Relaxed structures from a DFT study of these cases:
- an O vacancy with added H near the interface of monoclinic HfO2(001) on amorphous SiO2
- an O vacancy near the interface of monoclinic HfO2(001) on amorphous SiO2

They can include metastable forms and reference structures, such as a clean host or a free molecule. Learned potentials proposed many of the starting structures, and made any amorphous part.

A periodic cell (HHf50O177Si39, net moment 1 μB), relaxed in r2SCAN:
267
Lattice="11.4649 0 0 0.1224 11.5557 0 0 0 26.6217" pbc="T T T"
O 0.559 4.086 0.035
O 10.503 1.839 0.089
O 2.888 8.653 0.09
O 7.943 8.85 0.114
O 3.463 11.326 0.09
O 1.182 6.738 0.201
O 6.132 4.173 0.292
O 2.785 2.298 0.503
O 9.658 5.283 0.539
O 0.59 9.312 0.508
O 7.458 0.255 0.608
Hf 5.684 11.408 0.671
O 5.456 7.014 0.755
Hf 3.545 6.781 0.946
Hf 9.997 9.018 0.974
Hf 0.785 2.232 1.213
Hf 7.747 4.495 1.224
Hf 9.126 0.793 1.393
Hf 4.716 3.193 1.379
Hf 0.134 5.584 1.576
Hf 2.406 10.1 1.552
O 3.599 4.897 1.743
Hf 6.816 8 1.675
O 1.196 0.319 1.779
O 8.297 2.688 1.788
O 5.837 9.737 1.88
O 10.63 7.356 1.999
O 5.463 1.442 2.354
O 7.74 6.166 2.447
O 10.124 10.691 2.393
O 0.904 3.771 2.533
O 3.281 8.351 2.564
O 10.809 1.743 2.732
O 8.608 8.67 2.724
O 6.286 4.019 2.81
O 1.67 6.273 2.82
O 3.84 10.96 2.798
O 3.526 2.845 3.225
O 10.329 5.119 3.229
O 8.137 0.559 3.279
O 1.232 9.732 3.265
O 5.884 7.584 3.494
Hf 7.126 2.288 3.676
Hf 2.604 4.615 3.694
Hf 9.486 6.967 3.705
Hf 0.321 11.552 3.654
Hf 4.822 9.348 3.756
Hf 3.957 1.052 4.033
Hf 10.845 3.35 4.143
Hf 1.763 7.933 4.127
Hf 8.651 10.301 4.097
Hf 6.307 5.685 4.157
O 1.922 0.761 4.429
O 6.636 10.041 4.449
O 8.836 3.045 4.479
O 4.309 5.388 4.46
O 11.216 7.554 4.566
O 5.85 1.309 5.036
O 10.532 10.55 5.05
O 1.293 3.63 5.094
O 8.203 5.925 5.099
O 3.628 8.248 5.154
O 11.134 1.466 5.344
O 6.577 3.772 5.381
O 2.051 6.074 5.409
O 8.935 8.381 5.376
O 4.357 10.719 5.372
O 3.573 2.038 5.901
O 10.471 4.374 5.944
O 1.344 8.986 5.919
O 8.259 11.274 5.935
O 5.939 6.57 6.042
Hf 1.574 1.712 6.3
Hf 8.456 4.037 6.333
Hf 10.836 8.607 6.345
Hf 6.26 10.949 6.308
Hf 3.914 6.34 6.364
Hf 9.882 0.412 6.713
Hf 5.296 2.732 6.715
Hf 0.748 5.043 6.77
Hf 7.678 7.334 6.777
Hf 3.076 9.657 6.76
O 8.906 2.207 7.089
O 4.327 4.507 7.129
O 6.658 9.097 7.072
O 2.136 11.455 7.109
O 11.319 6.851 7.232
O 6.175 1.029 7.676
O 1.627 3.33 7.71
O 8.543 5.636 7.743
O 3.963 7.941 7.744
O 10.86 10.262 7.665
O 0.065 1.264 7.97
O 6.983 3.604 8.002
O 2.415 5.892 8.037
O 9.34 8.166 8.037
O 4.754 10.506 7.983
O 8.804 0.081 8.519
O 4.229 2.395 8.536
O 1.968 9.282 8.526
O 11.131 4.692 8.572
O 6.627 7.018 8.662
Hf 7.867 1.863 8.905
Hf 5.627 8.782 8.93
Hf 3.286 4.177 8.974
Hf 1.04 11.108 8.959
Hf 10.206 6.473 9.069
Hf 4.675 0.596 9.335
Hf 9.415 9.824 9.33
Hf 0.127 2.873 9.371
Hf 7.095 5.189 9.416
Hf 2.425 7.51 9.403
O 7.386 9.508 9.647
O 2.694 0.172 9.775
O 9.572 2.523 9.758
O 5.059 4.907 9.813
O 0.479 7.062 9.959
O 11.234 10.064 10.248
O 6.579 0.847 10.298
O 1.987 3.142 10.311
O 4.338 7.739 10.34
O 8.933 5.393 10.352
O 0.418 0.973 10.601
O 7.262 3.318 10.609
O 2.789 5.589 10.637
O 5.133 10.182 10.598
O 9.618 7.942 10.788
O 4.286 1.678 11.079
O 2.024 8.836 11.102
O 8.949 10.968 11.086
O 11.197 3.996 11.151
O 6.691 6.165 11.469
Hf 7.098 10.41 11.475
Hf 2.304 1.199 11.596
Hf 9.17 3.56 11.57
Hf 4.712 5.925 11.557
Hf 11.51 8.225 11.761
Hf 3.7 9.4 11.844
Hf 6.068 2.163 11.897
Hf 1.458 4.594 11.983
Hf 10.627 11.541 12.057
H 10.14 2.023 12.167
Hf 8.354 7.054 12.386
O 7.319 8.751 12.41
O 3.274 11.183 12.438
O 5.09 3.977 12.477
O 1.47 6.85 12.659
O 2.537 2.983 12.83
O 11.05 9.78 12.824
O 6.107 0.101 12.89
O 7.82 2.461 13.001
O 4.014 7.672 12.957
O 0.797 0.593 13.134
O 9.146 4.931 13.061
O 10.435 6.979 13.144
O 3.312 5.317 13.302
Si 3.928 3.475 13.57
O 0.348 4.697 13.601
Si 2.759 6.834 13.625
O 9.282 0.397 13.652
O 4.756 1.933 13.701
Si 10.453 5.482 13.902
Si 8.956 1.902 14.123
O 1.826 9.743 14.216
Si 5.327 0.496 14.264
O 8.106 7.011 14.387
Si 1.121 11.248 14.457
O 4.458 10.971 14.931
O 3.856 3.699 15.141
O 2.507 7.364 15.131
O 2.04 0.47 15.44
O 6.357 0.744 15.445
O 11.251 11.019 15.35
O 10.272 5.244 15.498
O 9.316 9.073 15.481
Si 1.896 8.809 15.568
O 8.42 2.142 15.681
Si 8.408 7.743 15.78
O 0.405 8.652 16.14
Si 10.639 9.732 16.121
Si 3.359 11.175 16.126
Si 7.022 1.812 16.441
Si 4.604 3.832 16.549
O 6.993 8.056 16.479
O 6.066 3.125 16.564
O 2.838 9.691 16.567
O 4.718 5.425 16.755
Si 10.303 5.767 17.026
O 9.181 6.927 16.984
O 3.764 0.502 17.368
O 0.311 6.343 17.37
O 3.595 3.156 17.611
O 10.273 10.146 17.624
O 4.734 7.936 17.68
Si 6.253 8.517 17.819
O 6.449 10.114 17.832
O 7.131 1.099 17.896
Si 4.292 6.4 17.966
O 10.04 4.691 18.247
Si 3.231 1.744 18.294
O 2.73 6.296 18.273
O 1.649 1.607 18.572
Si 1.2 6.459 18.709
Si 7.063 11.284 18.766
Si 10.091 10.694 19.116
O 5.137 5.841 19.224
O 6.781 7.901 19.248
O 10.821 0.49 19.276
O 1.031 7.878 19.437
O 8.513 10.919 19.39
Si 0.519 1.496 19.739
O 4.034 1.72 19.676
Si 10.795 4.425 19.69
O 0.688 5.312 19.726
O 11.242 2.904 19.92
O 5.971 11.373 19.953
Si 6.272 6.599 20.076
O 10.691 9.628 20.176
O 7.507 5.606 20.337
Si 0.679 8.997 20.516
O 1.869 10.114 20.453
Si 4.841 0.806 20.721
O 9.865 4.82 20.96
O 1.242 1.01 21.125
O 5.847 1.76 21.533
O 5.546 6.911 21.507
O 3.701 0.017 21.591
Si 8.398 5.053 21.568
Si 2.224 11.248 21.573
O 5.246 4.258 21.931
O 0.617 8.452 22.046
O 7.762 3.643 22.12
Si 6.258 3.064 22.362
Si 5.071 5.753 22.542
O 8.373 6.193 22.746
O 1.702 10.634 23.007
O 3.578 5.88 23.087
Si 0.764 9.331 23.4
O 6.035 5.818 23.843
O 6.069 2.554 23.899
O 10.782 9.792 23.934
Si 7.421 6.596 24.016
O 10.151 0.691 24.315
O 1.703 4.745 24.325
O 7.133 8.158 24.267
O 11.284 2.974 24.399
Si 3.223 5.214 24.533
O 8.29 10.411 24.491
O 3.545 1.44 24.577
O 1.357 8.415 24.592
O 10.692 5.478 24.756
Si 9.822 10.756 24.789
Si 4.811 2.461 24.891
O 4.113 3.907 24.914
Si 0.349 4.363 25.048
Si 11.113 1.604 25.192
Si 7.284 9.416 25.294
O 8.133 6.011 25.358
O 1.141 1.05 25.665
O 3.46 6.249 25.695
O 5.947 10.2 25.705
Si 9.689 6.2 25.79
Si 2.776 1.093 25.967
O 10.139 7.713 26.004
Si 1.39 8.223 26.19
O 5.221 1.843 26.357
O 9.986 10.761 26.409

A periodic cell (HHf50O177Si39, charge +3), relaxed in r2SCAN:
267
Lattice="11.4649 0 0 0.1224 11.5557 0 0 0 26.6217" pbc="T T T"
O 10.486 1.855 0.119
O 0.536 4.088 0.052
O 2.892 8.644 0.089
O 7.952 8.849 0.114
O 3.443 11.328 0.089
O 1.178 6.746 0.2
O 6.176 4.152 0.304
O 2.798 2.302 0.519
O 9.66 5.314 0.529
O 0.605 9.327 0.504
O 7.458 0.277 0.643
Hf 5.691 11.409 0.657
O 5.479 7.017 0.772
Hf 3.565 6.789 0.935
Hf 10.016 9.026 0.964
Hf 0.793 2.247 1.207
Hf 7.784 4.504 1.231
Hf 9.14 0.792 1.405
Hf 4.739 3.193 1.355
Hf 2.421 10.11 1.531
Hf 0.149 5.594 1.559
Hf 6.851 8.006 1.664
O 1.203 0.323 1.789
O 8.336 2.706 1.846
O 3.637 4.905 1.76
O 5.883 9.745 1.905
O 10.661 7.37 2.017
O 5.503 1.476 2.382
O 10.16 10.707 2.441
O 0.936 3.792 2.542
O 7.777 6.184 2.462
O 3.318 8.381 2.577
O 8.641 8.694 2.737
O 10.841 1.764 2.754
O 6.327 4.047 2.829
O 1.702 6.294 2.814
O 3.879 10.988 2.775
O 3.558 2.857 3.23
O 10.336 5.117 3.23
O 8.163 0.565 3.311
O 1.263 9.744 3.277
O 5.925 7.601 3.511
Hf 0.237 0.009 3.643
Hf 7.172 2.309 3.67
Hf 2.655 4.63 3.659
Hf 9.526 6.981 3.691
Hf 4.87 9.367 3.725
Hf 4.013 1.067 4.007
Hf 10.889 3.367 4.134
Hf 6.354 5.706 4.146
Hf 1.803 7.948 4.104
Hf 8.715 10.318 4.105
O 1.972 0.792 4.421
O 4.353 5.407 4.48
O 6.704 10.053 4.481
O 8.894 3.002 4.57
O 11.258 7.567 4.586
O 5.902 1.32 5.065
O 1.334 3.639 5.103
O 8.249 5.933 5.119
O 10.593 10.549 5.11
O 3.68 8.25 5.168
O 4.404 10.729 5.348
O 11.173 1.467 5.358
O 6.638 3.792 5.391
O 2.089 6.088 5.411
O 8.982 8.403 5.383
O 3.636 2.067 5.912
O 10.533 4.428 5.95
O 1.405 8.999 5.926
O 8.338 11.344 5.996
O 5.992 6.612 6.061
Hf 1.637 1.747 6.241
Hf 8.527 4.071 6.33
Hf 3.968 6.379 6.337
Hf 10.896 8.66 6.317
Hf 6.327 10.986 6.272
Hf 5.364 2.765 6.694
Hf 0.812 5.084 6.736
Hf 7.73 7.373 6.746
Hf 3.155 9.662 6.718
Hf 9.971 0.436 6.754
O 4.421 4.553 7.137
O 6.756 9.147 7.108
O 2.181 11.454 7.064
O 11.371 6.883 7.249
O 9.123 2.307 7.309
O 6.325 1.079 7.712
O 1.695 3.391 7.711
O 10.945 10.283 7.749
O 8.614 5.697 7.753
O 4.06 7.982 7.787
O 0.167 1.317 7.943
O 4.841 10.561 7.922
O 7.062 3.65 7.984
O 2.491 5.946 8.033
O 9.388 8.232 8.04
O 4.336 2.439 8.544
O 2.041 9.291 8.517
O 11.137 4.702 8.608
O 8.963 0.121 8.677
O 6.712 7.078 8.698
Hf 7.923 1.867 8.923
Hf 3.397 4.239 8.939
Hf 5.73 8.847 8.925
Hf 1.169 11.107 8.854
Hf 10.259 6.539 8.982
Hf 4.788 0.607 9.267
Hf 0.307 2.928 9.293
Hf 7.11 5.236 9.369
Hf 2.612 7.551 9.416
Hf 9.433 9.789 9.42
O 2.808 0.222 9.662
O 7.449 9.626 9.729
O 5.143 4.904 9.876
O 0.571 7.115 9.947
O 6.658 0.846 10.31
O 2.078 3.218 10.264
O 8.986 5.446 10.332
O 0.598 1.085 10.406
O 9.607 2.072 10.433
O 4.488 7.746 10.415
O 7.384 3.351 10.501
O 5.169 10.248 10.515
O 11.304 10.222 10.471
O 2.886 5.615 10.61
O 9.753 7.983 10.718
O 4.389 1.637 11.067
O 2.159 8.868 11.082
O 11.259 3.88 11.202
O 9.044 10.818 11.363
Hf 10.445 0.478 11.477
Hf 2.421 1.188 11.458
Hf 9.231 3.871 11.542
Hf 4.756 5.934 11.638
O 6.771 6.094 11.561
Hf 0.234 8.224 11.576
Hf 7.048 10.505 11.628
Hf 6.181 2.262 11.79
Hf 3.898 9.476 11.914
Hf 1.589 4.603 11.99
O 7.428 8.763 12.344
Hf 8.402 7.104 12.414
O 3.008 11.142 12.392
O 1.504 6.852 12.454
O 5.045 3.833 12.559
O 2.528 2.866 12.792
O 0.473 0.392 12.863
O 7.14 0.742 12.939
O 7.845 3.06 12.988
O 3.991 7.724 13.025
O 9.402 5.118 13.07
O 5.472 10.514 13.074
O 3.296 5.377 13.231
O 10.562 7.258 13.164
O 9.645 1.277 13.438
Si 2.705 6.856 13.55
O 4.716 1.563 13.627
Si 3.964 3.069 13.563
O 0.475 4.856 13.591
Si 8.108 1.718 13.839
Si 10.653 5.745 13.942
O 1.27 9.563 13.962
H 9.989 0.64 14.138
Si 4.97 0.014 14.249
Si 0.728 11.11 14.222
O 8.082 7.011 14.36
O 10.658 10.897 14.82
O 2.132 7.298 14.997
O 3.854 10.847 14.96
O 3.734 3.489 15.055
O 1.443 0.296 15.374
O 7.955 1.786 15.427
Si 1.383 8.671 15.396
O 6.003 0.225 15.455
O 10.48 5.565 15.53
O 8.764 9.21 15.636
Si 8.116 7.701 15.809
O 11.309 8.589 15.844
Si 10.211 9.784 15.994
Si 2.78 11.047 16.132
Si 6.655 1.38 16.378
O 6.632 7.816 16.39
O 5.738 2.698 16.539
Si 4.37 3.577 16.534
O 2.212 9.557 16.463
O 4.609 5.146 16.772
O 8.957 6.94 16.98
Si 10.232 5.953 17.096
O 3.25 0.31 17.353
O 10.29 10.487 17.419
O 3.254 2.965 17.512
O 4.437 7.718 17.627
O 11.535 6.73 17.655
O 7.032 0.77 17.807
Si 5.949 8.311 17.765
O 6.175 9.901 17.826
Si 4.086 6.156 17.936
O 2.509 5.986 18.096
O 10.005 4.728 18.163
Si 2.929 1.6 18.308
O 1.376 1.51 18.683
Si 1.149 6.425 18.823
Si 6.927 10.999 18.753
Si 10.018 10.572 19.03
O 6.553 7.708 19.15
O 4.886 5.683 19.252
O 8.408 10.55 19.251
O 3.948 1.554 19.531
O 10.58 0.37 19.553
Si 10.664 4.403 19.654
O 0.591 5.225 19.738
O 1.396 7.749 19.69
O 10.749 9.336 19.779
Si 0.276 1.444 19.88
O 10.981 2.852 19.909
Si 6.068 6.447 20.045
O 5.909 11.246 19.976
O 7.319 5.476 20.291
Si 0.703 8.955 20.487
O 1.747 10.204 20.459
Si 4.763 0.742 20.663
O 9.73 4.865 20.884
O 1.089 1.054 21.245
O 5.759 1.765 21.396
Si 8.269 5.016 21.519
O 5.424 6.851 21.483
O 3.602 0.056 21.588
Si 2.123 11.296 21.616
O 5.178 4.222 21.977
O 0.468 8.542 22.038
O 7.698 3.59 22.095
Si 6.194 3.005 22.312
Si 5.008 5.724 22.569
O 8.265 6.177 22.675
O 1.658 10.644 23.047
O 3.52 5.848 23.124
Si 0.71 9.35 23.417
O 6.023 2.432 23.831
O 5.98 5.843 23.861
Si 7.384 6.595 23.984
O 10.75 9.795 24.015
O 10.12 0.705 24.345
O 7.129 8.165 24.256
O 11.207 2.997 24.419
O 1.722 4.64 24.371
O 8.26 10.44 24.525
O 3.513 1.427 24.579
Si 3.224 5.157 24.563
O 1.338 8.407 24.578
O 10.731 5.526 24.756
Si 9.789 10.78 24.827
Si 4.806 2.413 24.868
O 4.161 3.882 24.947
Si 0.331 4.361 25.056
Si 11.077 1.627 25.211
O 8.148 6.023 25.308
Si 7.273 9.406 25.291
O 1.116 1.101 25.7
O 3.455 6.197 25.726
O 5.936 10.178 25.735
Si 9.69 6.222 25.767
Si 2.757 1.101 25.972
O 10.145 7.73 26.023
Si 1.39 8.225 26.174
O 5.228 1.817 26.349
O 9.963 10.791 26.456

A periodic cell (HHf50O177Si39, charge +1), relaxed in r2SCAN:
267
Lattice="11.4649 0 0 0.1224 11.5557 0 0 0 26.6217" pbc="T T T"
O 10.499 1.85 0.114
O 0.538 4.089 0.052
O 2.895 8.647 0.096
O 7.953 8.84 0.101
O 3.458 11.332 0.085
O 1.177 6.746 0.199
O 6.193 4.164 0.294
O 2.805 2.31 0.51
O 9.659 5.32 0.506
O 0.607 9.333 0.512
O 7.467 0.269 0.625
Hf 5.698 11.412 0.68
O 5.469 7.03 0.765
Hf 3.559 6.791 0.97
Hf 10.017 9.027 0.974
Hf 0.801 2.246 1.215
Hf 7.797 4.5 1.235
Hf 9.144 0.79 1.405
Hf 4.76 3.198 1.365
Hf 2.436 10.113 1.547
Hf 0.159 5.595 1.57
Hf 6.851 7.999 1.668
O 1.223 0.33 1.781
O 8.343 2.697 1.816
O 3.656 4.902 1.757
O 5.899 9.747 1.901
O 10.665 7.369 1.999
O 5.51 1.467 2.359
O 7.782 6.183 2.449
O 10.168 10.703 2.422
O 0.952 3.79 2.536
O 3.331 8.381 2.578
O 10.85 1.761 2.742
O 8.647 8.687 2.724
O 6.335 4.039 2.82
O 1.728 6.295 2.797
O 3.899 10.987 2.772
O 3.581 2.863 3.229
O 10.359 5.128 3.219
O 8.17 0.567 3.291
O 1.282 9.752 3.273
O 5.927 7.598 3.498
Hf 0.253 0.018 3.654
Hf 7.187 2.313 3.678
Hf 2.669 4.633 3.68
Hf 9.541 6.989 3.7
Hf 4.885 9.372 3.745
Hf 4.021 1.07 4.022
Hf 10.909 3.368 4.139
Hf 1.821 7.952 4.123
Hf 8.72 10.319 4.104
Hf 6.367 5.707 4.153
O 1.986 0.79 4.419
O 8.903 3.044 4.508
O 4.371 5.405 4.477
O 6.71 10.038 4.476
O 11.275 7.581 4.563
O 5.916 1.329 5.041
O 1.358 3.65 5.089
O 8.264 5.947 5.091
O 10.604 10.562 5.078
O 3.701 8.264 5.169
O 11.195 1.482 5.336
O 6.651 3.798 5.384
O 2.115 6.1 5.397
O 9.004 8.41 5.374
O 4.426 10.743 5.353
O 3.651 2.063 5.911
O 10.549 4.415 5.937
O 1.421 9.003 5.92
O 8.34 11.334 5.942
O 6.014 6.626 6.048
Hf 1.645 1.739 6.279
Hf 8.537 4.076 6.322
Hf 10.911 8.656 6.336
Hf 6.34 10.99 6.292
Hf 3.988 6.382 6.356
Hf 9.97 0.437 6.729
Hf 5.375 2.763 6.706
Hf 0.829 5.085 6.747
Hf 3.167 9.675 6.747
Hf 7.755 7.383 6.759
O 4.445 4.556 7.135
O 6.8 9.168 7.129
O 2.201 11.458 7.073
O 9.054 2.267 7.161
O 11.383 6.886 7.214
O 6.296 1.075 7.677
O 1.716 3.385 7.688
O 8.635 5.702 7.708
O 10.961 10.302 7.704
O 4.096 7.978 7.784
O 0.172 1.307 7.928
O 4.858 10.546 7.944
O 7.096 3.652 7.992
O 2.513 5.947 8.014
O 9.422 8.25 8.043
O 4.347 2.443 8.547
O 2.07 9.294 8.506
O 8.907 0.093 8.569
O 11.192 4.734 8.576
O 6.745 7.076 8.683
Hf 7.975 1.892 8.904
Hf 3.397 4.23 8.95
Hf 1.136 11.098 8.907
Hf 10.27 6.537 9.008
Hf 5.784 8.855 8.956
Hf 4.79 0.615 9.289
Hf 0.246 2.933 9.311
Hf 7.172 5.24 9.387
Hf 2.643 7.557 9.413
Hf 9.511 9.849 9.426
O 2.792 0.223 9.677
O 7.511 9.583 9.801
O 9.739 2.315 9.931
O 5.176 4.894 9.873
O 0.607 7.089 9.93
O 6.673 0.866 10.285
O 2.093 3.202 10.258
O 9.019 5.444 10.271
O 11.393 9.995 10.313
O 4.532 7.75 10.399
O 0.535 1.073 10.457
O 7.389 3.337 10.55
O 5.231 10.26 10.53
O 2.915 5.617 10.591
O 9.768 7.953 10.73
O 4.391 1.616 11.088
O 2.22 8.854 11.062
O 11.302 3.902 11.216
O 9.121 11.075 11.267
Hf 2.37 1.187 11.47
O 6.792 6.168 11.539
Hf 0.251 8.245 11.525
Hf 9.199 3.742 11.633
Hf 4.787 5.923 11.615
Hf 7.154 10.537 11.645
Hf 10.294 0.957 11.671
Hf 6.197 2.245 11.81
Hf 3.93 9.498 11.901
Hf 1.588 4.612 11.966
O 1.534 6.865 12.433
Hf 8.469 7.091 12.39
O 7.692 8.877 12.442
O 3.014 11.141 12.395
O 5.044 3.833 12.542
O 2.527 2.87 12.793
O 0.46 0.482 12.914
O 7.16 0.769 12.996
O 4.027 7.75 13.012
O 7.733 3.153 13.13
O 9.441 5.134 13.064
O 5.52 10.521 13.075
O 3.341 5.394 13.219
O 10.593 7.275 13.185
Si 3.964 3.077 13.544
Si 2.74 6.87 13.513
O 4.726 1.575 13.649
O 0.534 4.878 13.616
O 9.614 1.227 13.775
Si 8.093 1.791 13.915
Si 10.691 5.748 13.925
O 1.276 9.593 13.959
Si 4.989 0.021 14.239
Si 0.707 11.139 14.221
O 8.038 6.962 14.341
H 9.853 0.502 14.427
O 10.681 10.81 14.893
O 3.855 10.861 14.939
O 3.725 3.494 15.044
O 2.188 7.317 14.971
O 1.43 0.303 15.393
Si 1.419 8.677 15.361
O 5.976 0.216 15.494
O 7.843 1.886 15.506
O 10.509 5.569 15.526
O 8.797 9.104 15.687
Si 8.078 7.627 15.788
O 11.368 8.513 15.865
Si 10.247 9.678 16.025
Si 2.78 11.053 16.105
Si 6.585 1.389 16.42
O 6.594 7.816 16.369
O 2.232 9.559 16.449
Si 4.281 3.567 16.545
O 5.614 2.656 16.662
O 4.542 5.131 16.803
O 8.845 6.798 16.973
Si 10.177 5.892 17.078
O 3.24 0.311 17.343
O 3.122 2.976 17.499
O 10.294 10.37 17.465
O 4.391 7.717 17.61
O 11.395 6.73 17.739
Si 5.908 8.299 17.739
O 6.997 0.76 17.84
O 6.126 9.888 17.834
Si 4.007 6.167 17.929
O 9.994 4.629 18.12
O 2.423 6.021 18.053
Si 2.874 1.59 18.287
O 1.328 1.454 18.69
Si 1.071 6.404 18.829
Si 6.887 10.982 18.756
O 6.503 7.687 19.128
Si 9.975 10.511 19.053
O 4.772 5.713 19.277
O 8.362 10.509 19.26
O 3.904 1.565 19.51
O 10.529 0.322 19.561
Si 10.63 4.348 19.621
O 0.567 5.157 19.719
O 1.338 7.701 19.73
Si 0.227 1.394 19.88
O 10.931 2.803 19.927
O 10.689 9.3 19.859
Si 6.001 6.443 20.031
O 5.868 11.239 19.984
O 7.243 5.451 20.257
Si 0.662 8.917 20.522
O 1.708 10.165 20.469
Si 4.719 0.749 20.64
O 9.676 4.855 20.821
O 1.038 1.016 21.25
O 5.704 1.781 21.377
Si 8.222 5.014 21.471
O 5.403 6.861 21.486
O 3.561 0.053 21.563
Si 2.089 11.271 21.612
O 5.149 4.236 21.986
O 7.665 3.588 22.063
O 0.463 8.504 22.076
Si 6.161 3.01 22.3
Si 4.995 5.74 22.581
O 8.236 6.187 22.615
O 3.514 5.875 23.147
O 1.652 10.626 23.051
Si 0.704 9.337 23.439
O 6.018 2.426 23.814
O 5.986 5.859 23.855
Si 7.394 6.614 23.953
O 10.74 9.794 24.01
O 7.136 8.181 24.232
O 10.131 0.704 24.338
O 11.208 2.998 24.419
O 1.735 4.618 24.372
O 8.258 10.449 24.52
O 3.519 1.436 24.578
Si 3.226 5.164 24.582
O 1.341 8.407 24.596
O 10.755 5.534 24.745
Si 9.787 10.784 24.829
Si 4.813 2.417 24.871
O 4.182 3.893 24.928
Si 0.339 4.359 25.061
Si 11.088 1.624 25.211
O 8.18 6.033 25.251
Si 7.271 9.413 25.292
O 1.128 1.094 25.682
O 3.447 6.194 25.748
O 5.935 10.183 25.732
Si 9.708 6.234 25.753
Si 2.766 1.103 25.975
O 10.155 7.743 26.006
Si 1.393 8.229 26.195
O 5.241 1.828 26.343
O 9.969 10.79 26.448
